compound & space group & functional & interband ε$_{2}$ at 3 eV & interband ε$_{2}$ at 5 eV \\
\hline
Ca$_{3}$Ni$_{3}$Zn$_{8}$ & Immm, no. 71 & r2SCAN & 9.0 & 3.6 \\
La2PtZn & P21/m & r2SCAN & 7.0 & 6.4 \\